Computed values

Compound & Symmetry & Method & Bulk modulus [GPa] \\
\hline
Y$_3$ScO$_6$ & R-3 & r2SCAN meta-GGA & 156 \\